Calculated properties

| compound | space group | system | method | isotropic ¹¹B hyperfine coupling a [MHz] | axial ¹¹B hyperfine coupling b (A∥ = a + 2b) [MHz] | quadrupole coupling eQVzz/h of ¹¹B [MHz] | net spin on the atom (in its Voronoi cell) [electrons] |
|---|---|---|---|---|---|---|---|
| BN | F-43m | Fe on B's site, charge -1, spin 2, about D2d symmetry, nucleus: B with 4 N at 1.51 to 1.59 Å, 2.59 Å from the atom with the most spin, mean of 4 alike | DD-PBE0 on HSE06 geometries | 2.70 | 1.28 | -0.55 | 0.015 |